RPBE gives W at the Σ11 (332)[1-10] symmetric tilt grain boundary in bcc Mo (one solute atom per 0.93 nm²) (remark: the same calculation in r2SCAN missed its lab check) a segregation energy at the preferred site with respect to the substitutional position in bulk Mo (negative = exothermic) of 0.01 eV. r2SCAN meta-GGA gives Al at the coincidence interface of Mo(110) with N-terminated TiN(111) (substituting on the most open Mo site, one solute atom per 0.98 nm², matched at 14:13 surface cells, rotated by 0.8°, TiN strained by 0.2% and -2.7%) (remark: not checked against measurements; an idealized interface, with no sites tried inside the TiN) a solute binding energy relative to a substitutional site in bulk Mo, negative if bound of -0.06 eV. r2SCAN meta-GGA predicts that Si at the Mo/β-Si$_{3}$N$_{4}$ coincidence phase boundary, (110) plane of Mo against (0001) plane of β-Si$_{3}$N$_{4}$ (on the most open Mo position, 1 solute per 1.05 nm², 15:2 surface-cell ratio, 19.5° in-plane rotation, Si$_{3}$N$_{4}$ under 3.6% and 1.5% strain) (remark: not checked against measurements; an idealized interface, with no sites tried inside the Si3N4) has a solute binding energy relative to a substitutional site in bulk Mo, negative if bound of -0.67 eV. r2SCAN meta-GGA predicts that interfacial Cu in the Mo(110)/SiO$_{2}$(0001) coincidence interface (crystalline SiO$_{2}$, α-quartz structure, O-terminated) (A = 1.19 nm² per solute, coincidence lattice of 17:6 surface meshes, azimuthal rotation 4.7°, SiO$_{2}$ strained by -0.9% and -4.3%) (remark: not checked against measurements; an idealized interface, with no sites tried inside the SiO2; the partner has distorted) has a segregation energy at the preferred site with respect to the substitutional position in bulk Mo (negative = exothermic) of -1.37 eV. DFT (PBEsol) predicts that Cl at the Mo(110)/Ti(0001) coincidence interface (one solute per 1.05 nm² of interface, lattice-matched at 15:14 surface cells with a 0.4° twist, mismatch strain of 1.4% and -0.6% taken up by Ti) (remark: not checked against measurements; an idealized interface, with no sites tried inside the Ti; the partner has distorted; a lower, rearranged form isn't counted) has a segregation energy at the preferred site with respect to the substitutional position in bulk Mo (negative = exothermic) of -1.61 eV. r2SCAN meta-GGA gives S-segregated Mo(110)/3C-SiC(111) coincidence interface, Si-terminated (lowest-energy interstitial position, area per solute 0.84 nm², commensurate at 6:5 surface cells, twist angle of 19.5°, in-plane strains of 2.3% and 0.2% in SiC) (remark: not checked against measurements; an idealized interface, with no sites tried inside the SiC) a solute binding energy relative to a substitutional site in bulk Mo, negative if bound of -1.78 eV. RPBE predicts that Re at the coincidence interface of Mo(110) with N-terminated WC-type TaN(0001) (one solute atom per 1.05 nm², matched at 15:14 surface cells, rotated by 0.4°, TaN strained by 1.4% and -0.7%) (remark: not checked against measurements; an idealized interface, with no sites tried inside the TaN) has a segregation energy at the preferred site with respect to the substitutional position in bulk Mo (negative = exothermic) of -0.27 eV. RPBE predicts that S at the Mo(110)/Ru(0001) coincidence interface (one solute per 1.05 nm² of interface, lattice-matched at 15:16 surface cells with a 24.7° twist, mismatch strain of 3% and 0.9% taken up by Ru) (remark: not checked against measurements; an idealized interface, with no sites tried inside the Ru) has a segregation energy at the preferred site with respect to the substitutional position in bulk Mo (negative = exothermic) of -1.23 eV. r2SCAN meta-GGA predicts that interfacial Ta at coincident Mo(110)/w-AlN(000$\bar{1}$) (N-terminated) (on the most open Mo position, 1 solute per 0.84 nm², 6:5 surface-cell ratio, 19.5° in-plane rotation, AlN under 1.4% and -0.6% strain) (remark: not checked against measurements; an idealized interface, with no sites tried inside the AlN) has a solute binding energy relative to a substitutional site in bulk Mo, negative if bound of 0.09 eV.